Q: What does PBE0-D3(BJ)//ωB97X-D3(BJ) give for gaseous V(NH2) (name: amidovanadium) (remark: the triplet is spin-contaminated, so the true gap may differ much)?
A: The spin-state splitting E_triplet − E_quintet (no ZPE) is 0.71 eV.

Q: What does B2GP-PLYP-D3(BJ)//ωB97X-D3(BJ) give for gaseous FeOBr2 (name: dibromooxoiron) (remark: spin-contaminated)?
A: The spin-state splitting E_triplet − E_quintet (no ZPE) is 0.11 eV.